Relaxed structures from a DFT study of Mn on Ga's site next to interstitial Be in GaN (P63mc)

They can include metastable forms and reference structures, such as a clean host or a free molecule. Learned potentials proposed many of the starting structures, and made any amorphous part.

A periodic cell (BeGa149MnN150, charge +3, net moment 3 μB), relaxed in HSE06:
301
Lattice="15.9242 0 0 -7.9621 13.7908 0 0 0 15.534" pbc="T T T"
Ga -0.004 1.841 -0.001
Ga 6.372 1.844 -0.001
Ga 9.558 1.841 0
Ga 12.739 1.839 0
Ga -1.592 4.593 -0.001
Ga 11.146 4.594 0.001
Ga 9.55 7.35 0
Ga 1.598 10.113 -0.001
Ga 7.955 10.112 0
Ga 3.188 12.873 0
Ga 6.366 12.872 0.001
N -0.002 1.839 1.953
N 3.183 1.842 1.952
N 6.374 1.844 1.953
N 9.558 1.842 1.953
N 12.74 1.84 1.953
N -1.593 4.595 1.953
N 1.592 4.597 1.95
N 4.777 4.597 1.952
N 7.962 4.601 1.955
N 11.147 4.599 1.957
N -3.186 7.349 1.951
N 0.001 7.352 1.952
N 3.185 7.355 1.952
N 6.371 7.356 1.957
N 9.553 7.355 1.96
N -4.777 10.114 1.956
N -1.586 10.112 1.954
N 1.599 10.114 1.953
N 4.781 10.112 1.955
N 7.961 10.113 1.96
N -6.376 12.874 1.951
N -3.183 12.878 1.954
N 0.009 12.877 1.95
N 3.189 12.873 1.953
N 6.371 12.871 1.957
Ga 1.588 0.926 2.578
Ga 4.779 0.937 2.564
Ga 7.968 0.926 2.579
Ga 11.15 0.921 2.583
Ga 14.331 0.921 2.584
Ga 0.001 3.678 2.582
Ga 3.183 3.682 2.582
Ga 6.369 3.683 2.583
Ga 9.554 3.678 2.583
Ga 12.74 3.676 2.584
Ga -1.588 6.429 2.578
Ga 1.595 6.432 2.582
Ga 4.774 6.434 2.582
Ga 7.958 6.434 2.584
Ga 11.146 6.431 2.58
Ga -3.178 9.184 2.55
Ga 0.016 9.187 2.564
Ga 3.189 9.191 2.583
Ga 6.365 9.191 2.584
Ga 9.55 9.192 2.559
Ga -4.782 11.963 2.55
Ga -1.58 11.959 2.551
Ga 1.601 11.954 2.579
Ga 4.778 11.952 2.583
Ga 7.958 11.954 2.58
N 1.591 0.92 4.538
N 4.78 0.939 4.536
N 7.966 0.924 4.538
N 11.149 0.921 4.54
N 14.333 0.916 4.542
N 0 3.678 4.538
N 3.183 3.678 4.54
N 6.372 3.683 4.542
N 9.554 3.682 4.54
N 12.737 3.68 4.542
N -1.593 6.435 4.538
N 1.592 6.434 4.54
N 4.776 6.435 4.54
N -3.174 9.189 4.523
N 0.019 9.187 4.536
N 3.19 9.193 4.542
N 9.559 9.197 4.546
N 4.781 11.949 4.54
N -4.777 11.964 4.523
N -1.583 11.958 4.525
N 1.598 11.954 4.538
N 7.966 6.443 4.556
N 11.142 6.444 4.555
N 6.378 9.194 4.556
N 7.966 11.944 4.555
Ga 9.552 7.357 5.143
Ga -4.775 10.115 5.066
Ga -1.556 10.103 5.067
Ga 7.962 10.11 5.143
Ga -3.176 12.908 5.067
Ga -0.006 1.843 5.168
Ga 3.176 1.848 5.164
Ga 6.384 1.85 5.165
Ga 9.563 1.843 5.168
Ga 12.74 1.839 5.17
Ga -1.592 4.59 5.168
Ga 1.59 4.596 5.171
Ga 4.775 4.597 5.17
Ga 7.964 4.594 5.173
Ga 11.146 4.591 5.168
Ga -3.177 7.344 5.156
Ga 0.003 7.343 5.165
Ga 6.359 7.349 5.174
Ga 3.183 7.353 5.17
Ga 1.609 10.12 5.165
Ga 4.776 10.116 5.173
Ga -6.376 12.884 5.156
Ga 0.02 12.883 5.157
Ga 3.193 12.877 5.168
Ga 6.364 12.874 5.168
Be -3.15 11.053 6.867
N -0.008 1.842 7.124
N 3.192 1.808 7.124
N 6.37 1.815 7.124
N 12.741 1.84 7.126
N 9.568 1.853 7.125
N -1.594 4.589 7.124
N 1.589 4.595 7.127
N 4.773 4.588 7.126
N 7.962 4.603 7.13
N 11.134 4.609 7.127
N -3.185 7.31 7.122
N 6.357 7.348 7.129
N -0.023 7.377 7.124
N 3.175 7.356 7.126
N 1.572 10.125 7.124
N 4.782 10.111 7.13
N -4.58 10.228 7.093
N -1.725 10.21 7.107
N -3.168 12.708 7.107
N -6.409 12.894 7.122
N 0.059 12.905 7.121
N 3.204 12.876 7.125
N 6.373 12.855 7.127
N 9.535 7.435 7.174
N 8.021 10.056 7.174
Mn 9.57 9.203 7.738
Ga 4.784 0.924 7.763
Ga 11.154 0.924 7.769
Ga 14.329 0.922 7.768
Ga 1.57 0.954 7.774
Ga 7.992 0.954 7.774
Ga -0.002 3.676 7.766
Ga 3.183 3.674 7.764
Ga 6.361 3.674 7.765
Ga 9.552 3.68 7.772
Ga 12.74 3.673 7.768
Ga -1.574 6.4 7.774
Ga 1.588 6.436 7.764
Ga 4.756 6.424 7.767
Ga 7.917 6.424 7.784
Ga 11.161 6.407 7.794
Ga 0.008 9.197 7.763
Ga 3.177 9.188 7.765
Ga 6.336 9.161 7.784
Ga 4.777 11.949 7.772
Ga 1.638 11.961 7.774
Ga 7.944 11.979 7.794
Ga -3.159 9.023 7.881
Ga -4.913 12.061 7.881
Ga -1.414 12.055 7.897
N 9.55 9.191 9.599
N 1.587 0.915 9.72
N 4.776 0.897 9.699
N 7.965 0.92 9.721
N 11.147 0.919 9.718
N 14.331 0.916 9.716
N -0.003 3.676 9.716
N 3.181 3.669 9.712
N 6.364 3.67 9.713
N 9.551 3.679 9.719
N 12.736 3.679 9.716
N -1.599 6.434 9.72
N 1.583 6.437 9.712
N 4.768 6.431 9.715
N 7.949 6.43 9.72
N 11.144 6.436 9.725
N -0.02 9.204 9.699
N 3.175 9.193 9.713
N 6.358 9.186 9.72
N 4.777 11.948 9.719
N 7.961 11.95 9.725
N 1.595 11.955 9.721
N -3.183 9.175 9.767
N -4.792 11.964 9.767
N -1.574 11.963 9.777
Ga -0.008 1.844 10.363
Ga 3.18 1.838 10.358
Ga 6.372 1.837 10.359
Ga 9.561 1.842 10.365
Ga 12.738 1.838 10.36
Ga -1.592 4.588 10.363
Ga 1.589 4.595 10.355
Ga 4.77 4.592 10.357
Ga 7.954 4.582 10.363
Ga 11.145 4.58 10.367
Ga -3.181 7.319 10.406
Ga 6.351 7.344 10.368
Ga 9.539 7.315 10.353
Ga -0.003 7.352 10.358
Ga 3.177 7.352 10.357
Ga -4.765 10.121 10.367
Ga -1.578 10.112 10.397
Ga 1.592 10.116 10.359
Ga 4.76 10.114 10.363
Ga 7.919 10.12 10.353
Ga -6.399 12.893 10.406
Ga -3.179 12.884 10.397
Ga 0.037 12.893 10.406
Ga 3.191 12.876 10.365
Ga 6.354 12.878 10.367
N -0.002 1.838 12.309
N 3.185 1.834 12.304
N 6.366 1.835 12.305
N 9.555 1.84 12.311
N 12.739 1.839 12.308
N -1.594 4.596 12.309
N 1.59 4.596 12.303
N 4.775 4.595 12.305
N 7.96 4.596 12.308
N 11.144 4.597 12.311
N -3.188 7.348 12.331
N -0.004 7.358 12.304
N 3.182 7.354 12.305
N 6.365 7.352 12.309
N 9.55 7.362 12.29
N -4.791 10.106 12.296
N -1.596 10.113 12.326
N 1.587 10.112 12.305
N 4.775 10.112 12.308
N 7.966 10.106 12.29
N -6.377 12.872 12.331
N -3.187 12.868 12.326
N 0.006 12.875 12.334
N 3.186 12.871 12.311
N 6.368 12.869 12.311
Ga 11.148 0.92 12.95
Ga 0 3.677 12.947
Ga 3.182 3.678 12.943
Ga 6.365 3.677 12.946
Ga 1.592 6.433 12.943
Ga 4.77 6.431 12.948
Ga 7.953 6.432 12.946
Ga 3.182 9.19 12.946
Ga 6.362 9.188 12.946
Ga 1.589 0.93 12.956
Ga 4.776 0.926 12.956
Ga 7.964 0.929 12.957
Ga 14.33 0.921 12.95
Ga 9.552 3.676 12.951
Ga 12.739 3.675 12.95
Ga -1.586 6.428 12.956
Ga 11.14 6.428 12.954
Ga -3.188 9.188 12.956
Ga 0.005 9.189 12.956
Ga 9.545 9.188 12.955
Ga 1.601 11.949 12.957
Ga 7.952 11.949 12.954
Ga -4.784 11.953 12.956
Ga -1.587 11.955 12.964
Ga 4.775 11.951 12.951
N 1.591 0.921 14.902
N 4.777 0.922 14.903
N 7.963 0.924 14.903
N 11.147 0.92 14.899
N 14.331 0.918 14.9
N -0.001 3.677 14.897
N 3.184 3.678 14.894
N 6.369 3.679 14.897
N 9.553 3.679 14.9
N 12.738 3.678 14.9
N -1.592 6.434 14.902
N 1.592 6.435 14.894
N 4.776 6.435 14.898
N 7.962 6.437 14.896
N 11.14 6.436 14.9
N -3.188 9.194 14.903
N 0.002 9.192 14.903
N 3.186 9.193 14.897
N 6.371 9.193 14.896
N 9.551 9.192 14.9
N -4.779 11.949 14.903
N 7.959 11.946 14.9
N -1.591 11.953 14.909
N 1.596 11.95 14.903
N 4.778 11.95 14.9
Ga 3.182 1.844 15.532
Ga 1.592 4.597 15.53
Ga 4.775 4.597 15.531
Ga 7.961 4.597 15.532
Ga -3.186 7.347 15.527
Ga 0.003 7.35 15.532
Ga 3.183 7.354 15.531
Ga 6.367 7.353 15.532
Ga -4.78 10.112 15.53
Ga -1.588 10.112 15.528
Ga 4.776 10.112 15.532
Ga -6.377 12.875 15.527
Ga -3.184 12.877 15.528
Ga 0.009 12.876 15.53

A periodic cell (BeGa149MnN150, charge +2, net moment 4 μB), relaxed in HSE06:
301
Lattice="15.9242 0 0 -7.9621 13.7908 0 0 0 15.534" pbc="T T T"
Ga 9.557 1.841 0
Ga 11.146 4.593 -0.001
Ga 6.369 7.354 -0.001
Ga 9.55 7.351 0.002
Ga -4.785 10.109 -0.001
Ga 7.957 10.111 0.002
Ga 3.188 12.872 0
Ga 6.366 12.872 -0.001
N 1.594 4.597 1.95
N -3.184 7.347 1.947
N -6.376 12.875 1.947
N 0.007 12.875 1.949
N -0.001 1.841 1.95
N 3.184 1.843 1.951
N 6.373 1.843 1.952
N 9.557 1.841 1.953
N 12.74 1.839 1.95
N -1.591 4.595 1.95
N 4.779 4.598 1.952
N 7.963 4.6 1.953
N 11.148 4.596 1.952
N 0.003 7.351 1.951
N 3.187 7.355 1.952
N 6.373 7.357 1.956
N 9.555 7.355 1.96
N -4.782 10.11 1.961
N -1.587 10.111 1.952
N 1.598 10.114 1.952
N 4.781 10.112 1.953
N 7.963 10.113 1.96
N -3.184 12.877 1.952
N 3.188 12.872 1.953
N 6.37 12.872 1.952
Ga 1.589 0.926 2.578
Ga 4.779 0.935 2.565
Ga 7.968 0.925 2.58
Ga 11.15 0.921 2.584
Ga 14.331 0.921 2.582
Ga 0.002 3.678 2.582
Ga 3.186 3.683 2.583
Ga 6.371 3.683 2.584
Ga 9.555 3.679 2.584
Ga 12.741 3.675 2.582
Ga -1.588 6.429 2.578
Ga 1.598 6.433 2.583
Ga 4.779 6.437 2.585
Ga 7.961 6.434 2.591
Ga 11.147 6.43 2.582
Ga -3.181 9.182 2.553
Ga 0.014 9.187 2.565
Ga 3.191 9.192 2.584
Ga 6.369 9.193 2.591
Ga 9.545 9.188 2.585
Ga -4.785 11.961 2.553
Ga -1.583 11.957 2.553
Ga 1.6 11.953 2.58
Ga 4.779 11.952 2.584
Ga 7.957 11.954 2.582
N 1.593 0.924 4.536
N 4.78 0.938 4.535
N 7.965 0.922 4.538
N 11.15 0.921 4.538
N 14.333 0.922 4.537
N 0.004 3.679 4.537
N 3.187 3.68 4.54
N 6.372 3.68 4.541
N 9.556 3.679 4.539
N 12.743 3.677 4.537
N -1.588 6.433 4.536
N 1.596 6.436 4.54
N 4.782 6.438 4.541
N 11.152 6.433 4.542
N -3.174 9.185 4.519
N 0.018 9.186 4.535
N 3.189 9.194 4.541
N -4.78 11.965 4.519
N -1.585 11.956 4.524
N 1.596 11.953 4.538
N 4.78 11.951 4.539
N 7.962 11.956 4.543
N 7.968 6.438 4.552
N 6.375 9.198 4.553
N 9.55 9.191 4.572
Ga -4.778 10.112 5.078
Ga -1.56 10.099 5.071
Ga -3.181 12.906 5.071
Ga -0.004 1.844 5.169
Ga 3.177 1.849 5.166
Ga 6.383 1.848 5.167
Ga 9.563 1.842 5.17
Ga 12.742 1.84 5.172
Ga -1.59 4.59 5.169
Ga 1.594 4.597 5.172
Ga 4.78 4.6 5.173
Ga 7.965 4.594 5.177
Ga 11.152 4.586 5.171
Ga -3.179 7.339 5.158
Ga 0.005 7.343 5.166
Ga 9.563 7.334 5.184
Ga 3.189 7.355 5.173
Ga 6.371 7.356 5.18
Ga 1.608 10.119 5.167
Ga 4.777 10.117 5.177
Ga 7.949 10.13 5.185
Ga -6.38 12.884 5.158
Ga 0.017 12.881 5.158
Ga 3.193 12.876 5.17
Ga 6.363 12.88 5.172
Be -3.138 11.059 6.869
N -0.005 1.847 7.124
N 3.195 1.812 7.125
N 6.366 1.81 7.125
N 9.566 1.845 7.124
N 12.741 1.839 7.125
N -1.587 4.587 7.124
N 1.595 4.598 7.128
N 4.778 4.593 7.127
N 7.958 4.583 7.131
N 11.155 4.57 7.125
N -3.18 7.301 7.12
N -0.018 7.376 7.125
N 3.182 7.357 7.127
N 6.376 7.358 7.133
N 1.566 10.124 7.125
N 4.764 10.116 7.131
N -4.548 10.245 7.072
N -1.715 10.209 7.109
N -3.163 12.716 7.109
N -6.413 12.902 7.12
N 0.059 12.905 7.12
N 3.197 12.877 7.124
N 6.351 12.891 7.125
N 9.586 7.312 7.16
N 7.942 10.161 7.162
Mn 9.533 9.181 7.73
Ga 4.782 0.913 7.761
Ga 11.155 0.924 7.767
Ga 14.325 0.931 7.768
Ga 1.572 0.951 7.772
Ga 7.99 0.953 7.773
Ga 0.003 3.679 7.766
Ga 3.189 3.677 7.763
Ga 6.363 3.671 7.765
Ga 9.557 3.675 7.767
Ga 12.746 3.665 7.768
Ga -1.575 6.402 7.772
Ga 1.594 6.439 7.763
Ga 4.777 6.435 7.765
Ga 7.955 6.42 7.773
Ga 11.153 6.377 7.78
Ga -0.003 9.2 7.761
Ga 3.176 9.191 7.765
Ga 6.353 9.195 7.773
Ga 1.636 11.959 7.773
Ga 4.777 11.955 7.767
Ga 7.915 11.987 7.78
Ga -3.189 9.021 7.87
Ga -4.929 12.034 7.87
Ga -1.413 12.055 7.897
N 1.589 0.919 9.72
N 4.775 0.894 9.7
N 7.964 0.918 9.722
N 11.147 0.919 9.719
N 14.331 0.921 9.72
N 0.001 3.678 9.716
N 3.184 3.67 9.713
N 6.364 3.666 9.715
N 9.553 3.675 9.718
N 12.741 3.675 9.72
N -1.595 6.432 9.72
N 1.586 6.438 9.713
N 4.772 6.432 9.715
N 7.952 6.425 9.72
N 11.151 6.424 9.726
N -0.023 9.204 9.7
N 3.172 9.194 9.715
N 6.356 9.19 9.72
N 9.534 9.183 9.655
N 1.592 11.954 9.722
N 4.775 11.951 9.719
N 7.954 11.961 9.726
N -3.192 9.173 9.761
N -4.799 11.956 9.762
N -1.577 11.961 9.777
Ga 9.546 7.327 10.345
Ga 7.933 10.12 10.345
Ga -0.007 1.844 10.361
Ga 3.181 1.838 10.355
Ga 6.37 1.834 10.357
Ga 9.561 1.842 10.362
Ga 12.739 1.838 10.36
Ga -1.591 4.588 10.361
Ga 1.592 4.596 10.353
Ga 4.775 4.595 10.355
Ga 7.957 4.585 10.358
Ga 11.146 4.581 10.365
Ga -3.186 7.316 10.397
Ga 6.361 7.35 10.358
Ga -0.002 7.352 10.355
Ga 3.182 7.353 10.355
Ga -4.792 10.104 10.364
Ga -1.591 10.106 10.391
Ga 1.589 10.115 10.357
Ga 4.765 10.114 10.358
Ga -6.404 12.89 10.397
Ga -3.19 12.876 10.391
Ga 0.034 12.89 10.405
Ga 3.191 12.875 10.362
Ga 6.356 12.879 10.366
N -0.001 1.839 12.309
N 3.186 1.835 12.303
N 6.365 1.833 12.305
N 9.554 1.838 12.31
N 12.738 1.838 12.31
N -1.593 4.596 12.309
N 1.592 4.596 12.303
N 4.776 4.595 12.304
N 7.96 4.593 12.307
N 11.145 4.593 12.312
N -3.187 7.347 12.329
N -0.003 7.357 12.303
N 3.183 7.354 12.304
N 6.367 7.353 12.306
N 9.552 7.356 12.294
N -4.79 10.106 12.301
N -1.599 10.111 12.323
N 1.586 10.112 12.305
N 4.773 10.113 12.308
N 7.962 10.11 12.294
N -6.377 12.873 12.329
N -3.19 12.866 12.323
N 0.004 12.873 12.334
N 3.184 12.871 12.311
N 6.366 12.871 12.312
Ga 11.147 0.919 12.949
Ga 14.33 0.92 12.949
Ga 0.001 3.678 12.945
Ga 3.184 3.679 12.942
Ga 6.366 3.677 12.944
Ga 9.552 3.676 12.949
Ga 12.739 3.675 12.949
Ga 1.593 6.434 12.942
Ga 4.775 6.434 12.944
Ga 7.956 6.432 12.942
Ga 3.183 9.191 12.944
Ga 6.364 9.19 12.942
Ga 9.541 9.186 12.95
Ga 4.774 11.95 12.949
Ga 1.59 0.927 12.953
Ga 4.775 0.923 12.953
Ga 7.963 0.927 12.956
Ga -1.587 6.429 12.952
Ga 11.138 6.428 12.951
Ga -3.192 9.187 12.954
Ga 0.002 9.189 12.953
Ga -4.787 11.948 12.954
Ga 1.6 11.948 12.956
Ga 7.951 11.947 12.951
Ga -1.591 11.953 12.96
N 1.592 0.922 14.9
N 4.777 0.921 14.901
N 7.962 0.923 14.902
N 11.147 0.919 14.899
N 14.332 0.919 14.899
N 0.001 3.678 14.896
N 3.185 3.678 14.893
N 6.369 3.678 14.896
N 9.553 3.678 14.899
N 12.739 3.678 14.898
N -1.59 6.434 14.9
N 1.593 6.435 14.893
N 4.778 6.436 14.896
N 7.962 6.436 14.895
N 11.141 6.434 14.899
N -3.19 9.193 14.903
N 0.001 9.192 14.901
N 3.185 9.193 14.896
N 6.37 9.193 14.895
N 9.55 9.191 14.899
N -4.78 11.948 14.903
N 1.595 11.95 14.902
N 7.958 11.947 14.9
N -1.592 11.952 14.906
N 4.777 11.95 14.899
Ga -0.003 1.841 15.532
Ga 3.182 1.844 15.531
Ga 6.371 1.843 15.532
Ga 12.739 1.838 15.532
Ga -1.592 4.593 15.532
Ga 1.593 4.597 15.529
Ga 4.777 4.598 15.531
Ga 7.961 4.597 15.532
Ga -3.186 7.346 15.526
Ga 0.003 7.35 15.531
Ga 3.186 7.354 15.531
Ga -1.59 10.11 15.527
Ga 1.598 10.112 15.532
Ga 4.778 10.112 15.532
Ga -6.378 12.874 15.526
Ga -3.186 12.874 15.527
Ga 0.007 12.875 15.529

A periodic cell (BeGa149MnN150, charge +1, net moment 5 μB), relaxed in HSE06:
301
Lattice="15.9242 0 0 -7.9621 13.7908 0 0 0 15.534" pbc="T T T"
Ga 6.379 1.839 0.002
Ga 9.514 1.833 0.009
Ga -3.2 7.392 0.009
Ga 0.015 7.388 0.005
Ga -4.774 10.104 0.002
Ga -1.591 10.118 0
Ga 1.595 10.112 0.001
Ga 3.163 12.842 0.005
Ga -0.004 12.867 0
Ga 12.573 1.733 0.11
Ga -1.584 4.794 0.111
Mn 0.238 1.701 0.174
N 1.568 4.586 1.938
N 4.77 4.595 1.948
N 7.966 4.596 1.948
N 11.164 4.587 1.937
N 3.18 7.352 1.948
N 6.368 7.356 1.949
N 9.557 7.352 1.948
N 4.777 10.119 1.948
N 7.96 10.12 1.948
N 6.367 12.897 1.937
N 3.187 1.833 1.955
N 6.371 1.84 1.954
N 9.549 1.837 1.958
N 12.715 1.828 2.006
N -1.596 4.623 2.006
N -3.186 7.36 1.958
N -0.003 7.358 1.956
N -4.778 10.11 1.954
N -1.592 10.112 1.953
N 1.593 10.113 1.952
N -6.364 12.872 1.955
N -3.184 12.87 1.95
N 0 12.871 1.953
N 3.18 12.872 1.956
N 0.001 1.838 2.149
Ga 1.612 0.908 2.648
Ga 4.781 0.917 2.592
Ga 7.953 0.916 2.596
Ga 11.115 0.903 2.634
Ga 14.332 0.918 2.647
Ga 0 3.678 2.648
Ga 3.178 3.67 2.584
Ga 6.367 3.678 2.586
Ga 9.553 3.676 2.589
Ga 12.737 3.679 2.623
Ga 1.589 6.432 2.586
Ga 4.775 6.434 2.585
Ga 7.96 6.437 2.587
Ga 11.147 6.438 2.589
Ga -1.595 6.471 2.634
Ga -3.187 9.203 2.596
Ga 0.001 9.2 2.594
Ga 3.185 9.193 2.586
Ga 6.369 9.196 2.585
Ga 9.552 9.196 2.586
Ga -4.774 11.95 2.592
Ga 1.587 11.947 2.594
Ga -1.594 11.952 2.589
Ga 4.779 11.956 2.586
Ga 7.964 11.961 2.584
N 4.78 0.919 4.543
N 7.96 0.919 4.545
N 3.18 3.679 4.538
N 6.369 3.679 4.538
N 9.555 3.679 4.539
N 1.592 6.435 4.538
N 4.776 6.436 4.537
N 7.961 6.436 4.537
N 11.146 6.434 4.539
N -3.186 9.195 4.545
N 0 9.195 4.544
N 3.184 9.194 4.538
N 6.368 9.194 4.537
N 9.553 9.193 4.538
N -4.776 11.949 4.543
N -1.592 11.951 4.541
N 1.591 11.951 4.544
N 4.777 11.952 4.538
N 7.958 11.955 4.539
N 1.608 0.91 4.589
N 11.136 0.916 4.568
N 14.315 0.913 4.588
N -0.003 3.695 4.588
N 12.738 3.678 4.561
N -1.596 6.446 4.568
Ga 0.001 1.838 5.182
Ga 3.195 1.841 5.191
Ga 6.369 1.84 5.178
Ga 9.544 1.842 5.188
Ga 12.729 1.837 5.203
Ga -1.596 4.606 5.204
Ga 1.598 4.604 5.194
Ga 4.776 4.598 5.173
Ga 7.959 4.599 5.175
Ga 11.141 4.6 5.187
Ga -3.193 7.362 5.188
Ga 0.006 7.361 5.187
Ga 3.186 7.356 5.174
Ga 6.368 7.356 5.175
Ga 9.551 7.356 5.175
Ga -4.78 10.113 5.178
Ga -1.593 10.115 5.18
Ga 1.593 10.112 5.179
Ga 4.777 10.111 5.174
Ga 7.96 10.113 5.173
Ga -6.368 12.861 5.192
Ga -3.185 12.871 5.178
Ga -0.002 12.87 5.18
Ga 3.183 12.862 5.187
Ga 6.366 12.863 5.194
N -0.001 1.839 7.139
N 3.19 1.842 7.14
N 6.37 1.841 7.129
N 9.549 1.842 7.136
N 12.733 1.84 7.15
N -1.597 4.601 7.15
N 1.596 4.601 7.142
N 4.778 4.599 7.126
N 7.96 4.598 7.128
N 11.141 4.6 7.136
N -3.19 7.358 7.136
N 0.003 7.358 7.135
N 3.185 7.356 7.128
N 6.369 7.355 7.128
N 9.552 7.355 7.128
N -4.779 10.111 7.129
N -1.593 10.113 7.132
N 1.593 10.113 7.131
N 4.776 10.112 7.128
N 7.96 10.111 7.126
N -6.37 12.864 7.14
N -3.184 12.871 7.129
N -0.001 12.871 7.132
N 3.183 12.867 7.135
N 6.368 12.865 7.142
Ga 1.596 0.917 7.76
Ga 4.781 0.918 7.765
Ga 7.957 0.918 7.767
Ga 11.138 0.915 7.766
Ga 14.332 0.917 7.764
Ga 0.003 3.678 7.764
Ga 3.19 3.68 7.767
Ga 6.368 3.679 7.764
Ga 9.548 3.679 7.768
Ga 12.732 3.682 7.768
Ga -1.594 6.445 7.766
Ga 1.595 6.441 7.769
Ga 4.777 6.436 7.764
Ga 7.96 6.437 7.764
Ga 11.142 6.44 7.768
Ga -3.187 9.198 7.767
Ga 0 9.197 7.767
Ga 3.185 9.193 7.765
Ga 6.369 9.193 7.764
Ga 9.552 9.194 7.763
Ga -4.774 11.949 7.765
Ga 1.589 11.95 7.767
Ga 4.774 11.946 7.769
Ga 7.962 11.945 7.767
Ga -1.593 11.952 7.766
N 1.597 0.916 9.714
N 4.782 0.916 9.715
N 7.96 0.918 9.719
N 11.137 0.914 9.717
N 14.33 0.916 9.722
N 0.002 3.68 9.722
N 3.189 3.681 9.718
N 6.369 3.679 9.718
N 9.551 3.678 9.722
N 12.732 3.681 9.722
N -1.593 6.446 9.717
N 1.593 6.44 9.722
N 4.777 6.436 9.719
N 7.961 6.436 9.72
N 11.144 6.438 9.722
N -3.185 9.196 9.719
N 0 9.196 9.72
N 3.185 9.193 9.719
N 6.368 9.194 9.719
N 9.553 9.193 9.718
N -4.773 11.949 9.715
N 4.773 11.949 9.722
N 7.961 11.946 9.718
N -1.592 11.951 9.718
N 1.59 11.95 9.72
Ga 0.008 1.834 10.335
Ga 3.193 1.838 10.341
Ga 9.547 1.838 10.349
Ga 12.729 1.835 10.323
Ga -1.595 4.607 10.323
Ga 1.601 4.601 10.339
Ga 11.137 4.602 10.344
Ga -3.188 7.361 10.349
Ga -6.366 12.864 10.341
Ga 6.37 12.861 10.339
Ga 6.369 1.839 10.352
Ga 4.779 4.598 10.354
Ga 7.957 4.599 10.354
Ga 0.002 7.361 10.351
Ga 3.187 7.357 10.355
Ga 6.368 7.356 10.353
Ga 9.55 7.358 10.354
Ga -4.779 10.113 10.351
Ga -1.593 10.115 10.353
Ga 1.593 10.113 10.353
Ga 4.776 10.11 10.355
Ga 7.962 10.11 10.354
Ga -3.184 12.87 10.353
Ga -0.002 12.87 10.353
Ga 3.18 12.867 10.351
N 0.005 1.835 12.299
N 3.199 1.843 12.286
N 6.372 1.841 12.303
N 9.55 1.839 12.305
N 12.723 1.838 12.281
N -1.601 4.61 12.282
N 1.602 4.602 12.303
N 4.778 4.597 12.31
N 7.962 4.597 12.31
N 11.139 4.601 12.313
N -3.188 7.358 12.305
N 0 7.357 12.307
N 3.184 7.355 12.311
N 6.369 7.355 12.308
N 9.554 7.354 12.31
N -4.778 10.109 12.303
N -1.592 10.113 12.307
N 1.594 10.112 12.306
N 4.776 10.114 12.311
N 7.961 10.112 12.31
N -6.367 12.857 12.286
N -3.184 12.87 12.306
N 0 12.871 12.307
N 3.183 12.869 12.307
N 6.369 12.86 12.303
Ga 1.623 0.901 12.924
Ga 4.783 0.918 12.939
Ga 7.956 0.916 12.939
Ga 11.132 0.914 12.927
Ga 14.32 0.899 12.859
Ga 0.012 3.697 12.859
Ga 3.191 3.668 12.936
Ga 6.368 3.676 12.942
Ga 9.545 3.672 12.938
Ga 12.726 3.685 12.861
Ga 1.592 6.441 12.941
Ga 4.777 6.435 12.942
Ga 7.96 6.437 12.941
Ga 11.146 6.445 12.938
Ga -1.595 6.451 12.927
Ga -3.186 9.2 12.939
Ga 0 9.199 12.939
Ga 3.184 9.194 12.944
Ga 6.37 9.193 12.942
Ga 9.555 9.195 12.942
Ga -4.773 11.948 12.939
Ga 1.588 11.948 12.939
Ga 4.772 11.949 12.941
Ga -1.593 11.952 12.942
Ga 7.974 11.951 12.936
Be -1.542 2.728 14.718
N 1.765 0.819 14.825
N 4.82 0.913 14.891
N 7.956 0.914 14.893
N 11.078 0.889 14.887
N 14.261 1.074 14.852
N 12.897 3.586 14.885
N -0.17 3.661 14.853
N 3.158 3.665 14.893
N 6.372 3.68 14.898
N 9.582 3.67 14.897
N 1.572 6.41 14.898
N 4.774 6.433 14.896
N 7.964 6.434 14.895
N 11.167 6.414 14.897
N -1.601 6.51 14.888
N -3.184 9.201 14.892
N 0.005 9.204 14.893
N 3.187 9.192 14.899
N 6.37 9.198 14.896
N 9.553 9.191 14.898
N -4.751 11.917 14.891
N -1.586 11.948 14.895
N 1.586 11.942 14.893
N 4.789 11.982 14.898
N 7.959 11.981 14.893
Ga 3.232 1.813 15.529
Ga 1.559 4.565 15.525
Ga 4.767 4.595 15.53
Ga 7.965 4.6 15.532
Ga 11.162 4.588 15.532
Ga 3.181 7.346 15.531
Ga 6.368 7.356 15.531
Ga 9.553 7.35 15.532
Ga 4.783 10.12 15.532
Ga 7.958 10.123 15.53
Ga -6.325 12.843 15.529
Ga -3.177 12.866 15.529
Ga 6.38 12.916 15.524
